We ran r2SCAN+rVV10 on tetragonal Ti5Te4(110) on top of trigonal SnS2(0001) and found that its minimum atom–atom distance between film and substrate is 2.54 Å and its interface dipole Δ is -1.50 eV.
We ran r2SCAN+rVV10 with HSE06 band edges on orthorhombic OsAs2(010) on top of hexagonal MoTe2(0001) and found that its band offset VBM(OsAs2) − VBM(MoTe2) is -0.232 eV and its band offset CBM(OsAs2) − CBM(MoTe2) is -0.186 eV.
We ran r2SCAN+rVV10 on orthorhombic NiB(111) on top of orthorhombic AlGaN2(010) [wurtzite (10-10)], coincidence cell 3 (remark: this method failed a lab check: work of separation) and found that its ideal work of separation (W_sep) is 2.36 J/m².
When P42/mnm ZnF2(100) on P42/mnm SnO2(110), fit 4 is calculated with r2SCAN+rVV10, the ideal work of separation (W_sep) is 1.54 J/m², the minimum atom–atom distance between film and substrate is 1.90 Å and the interface dipole Δ is 0.0721 eV.
We ran r2SCAN+rVV10 on orthorhombic ZrGe2(010) on top of rhombohedral PtCoO2(0001), coincidence cell 2 and found that its ideal work of separation (W_sep) is 5.31 J/m², its minimum atom–atom distance between film and substrate is 2.35 Å and its work function difference (ZrGe2 minus PtCoO2) is -0.0600 eV.
We ran r2SCAN+rVV10 on tetragonal CaHI(001) on top of cubic Ge(100) and found that its ideal work of separation (W_sep) is 0.320 J/m², its minimum atom–atom distance between film and substrate is 3.80 Å and its interface dipole Δ is 0.0874 eV.
When an OsPt/ZrO2 stack is calculated with r2SCAN (remark: a learned potential made the glass), the work function of the separated electrode is 5.11 eV and the W_sep (unrelaxed) is 1.89 J/m².
We ran r2SCAN on HfMo (Pm-3m, no. 221) and found that its ρ is 12.56 g/cm^3, its cohesive energy per atom is 5.93 eV per atom and its electronic DOS g(EF) is 1.826 per eV per atom.
We ran r2SCAN on BaPdO3 (Pm-3m) and found that its site magnetic moment (max.) is 0.23 μB, its magnetisation μ0M is 0.10 T, its spin polarization ratio at the Fermi energy (absolute value) is 44 % and its E(lowest non-FM order) − E(FM) is 5 meV per magnetic atom.
We ran r2SCAN on Fe5Ir3 (P4/mmm) and found that its magnetic moment is 0.00 μB/atom.
We ran r2SCAN+rVV10 on tetragonal BaTe3(001) on top of cubic GaAs(100) and found that its minimum atom–atom distance between film and substrate is 2.59 Å.
We ran r2SCAN+rVV10 on hexagonal WSe2(0001) on top of tetragonal CuInSe2(101) and found that its ideal work of separation (W_sep) is 0.221 J/m², its minimum atom–atom distance between film and substrate is 3.43 Å and its interface dipole Δ is -0.0457 eV.
When a Rh(111) coating on MoN-terminated δ-MoN-type MoN(11−20) is calculated with r2SCAN+rVV10, the separation work is 4.02 J/m², the work of adhesion Wad (at most 2γ_metal) is 4.02 J/m², the angle of contact is 59.5 degrees and the interfacial separation is 2.00 Å.
When a stack with a mixed oxide of magnesium (75%) and scandium (25%) between amorphous SiO2 and amorphous HfO2 is calculated with r2SCAN (remark: a learned potential made the glass), the ΔVt is -0.385 V, the added thickness is 1.62 Å and the formation energy E_f per cation (crystalline oxide reference) is 0.106 eV.
When orthorhombic Ba2ZnSb2(010) on top of rhombohedral Sb2Te2Se(0001) is calculated with r2SCAN+rVV10, the ideal work of separation (W_sep) is 0.492 J/m², the minimum atom–atom distance between film and substrate is 3.51 Å and the interface dipole Δ is -1.15 eV.
We ran r2SCAN+rVV10 with HSE06 band edges on rhombohedral B(10-11) on top of trigonal CaMg2As2(0001) and found that its band offset VBM(B) − VBM(CaMg2As2) is 0.374 eV and its band offset CBM(B) − CBM(CaMg2As2) is 0.584 eV.